{"formula": "gas-phase oxidative addition Ru(PhEt) + Cl2 → Ru(PhEt)Cl2", "case": "PhEt: ethylbenzene", "xc": "ωB97X-D3(BJ)", "product Cl-Cl distance (bond broken in the reaction) [Å]": 3.25, "Mayer BO of the ruptured Cl-Cl bond at the product geometry": 0.00, "shorter new Ru-Cl bond length in the product [Å]": 2.28, "Mayer bond order of the shorter newly formed Ru-Cl bond in the product": 0.90, "product-state d(Ru–Cl) for the longer new bond [Å]": 2.29, "Mayer bond order, Ru–Cl (longer new bond, product)": 0.88}